First-principles data

Q: What does r²SCAN give for substitutional N on the Si site with added H near the HfO₂/Si(001) interface (interface 2 (lower Si(001) face in contact with HfO₂), 8.2 Å into the Si) (remark: one site in one model; the passivant doesn't stay bonded at the defect; not checked against measurements)?
A: The ΔE_rxn for passivation (ref. molecular H₂, E_F at Si midgap, neg. = exothermic) is -0.60 eV.

Task: estimate the PBEsol on r2SCAN geometries result for an additional molybdenum atom in the amorphous MgAl₂O₄ matrix (net charge +1, Fermi energy at midgap, cell average over ground-state sites) (remark: not checked against measurements; a learned potential made the glass; this method may prefer other sites).
Answer: solution energy referenced to bulk Mo 4.44 eV and solution energy relative to a free molybdenum atom -2.68 eV